bare Ru(0001) versus amorphous TiO2 with 4.1 OH per nm², initial uptake of RuO4 with no inhibitor, precursor at 10 Pa; transition-state theory on r2SCAN+rVV10 (no better than guessing on published processes) (remark: this method missed its lab check on sticking probabilities; first steps on ideal surfaces, not a film's selectivity; one patch of a glass that a learned potential made; the limits are for a further step that takes 1 s or no time; this approach missed its lab check on selectivity; uptake on Ru(0001) may be too high); lower limit of log10 of the uptake-rate ratio Ru(0001)/TiO2 at 150 °C: 11.1; lower limit of log10 of the uptake-rate ratio Ru(0001)/TiO2 at 250 °C: 9.9; lower limit of log10 of the uptake-rate ratio Ru(0001)/TiO2 at 350 °C: 9.1; upper bound of log_10(r_Ru(0001)/r_TiO2), r = uptake rate, at 150 °C: 19.6; upper bound of log_10(r_Ru(0001)/r_TiO2), r = uptake rate, at 250 °C: 19.3; upper bound of log_10(r_Ru(0001)/r_TiO2), r = uptake rate, at 350 °C: 19.0